Calculated properties

- Cr4InAuS8 (100) (F-43m), top layer a half layer of Au, then 2 S, from the bulk band edges: DFT (r2SCAN) E_vac − E_CBM 5.40 eV
- Ba8Al10O41B12 (P-1): r2SCAN with HSE06 band edges (remark: only lower bounds) p-type doping limit above the VBM 1.05 eV, depth of the n-type pinning level below E_C 0.77 eV
- Bi4F15 (R-3c): DFT (r2SCAN) distance between the nearest bismuth and fluorine atoms 2.01 Å
- zinc-blende AlP (F-43m), interstitial H, in the growth that favours it most: r2SCAN with HSE06 band edges formation energy in the +1 charge state with the Fermi level at the valence band maximum 0.78 eV, formation energy in the -1 charge state with the Fermi level at the valence band maximum 3.61 eV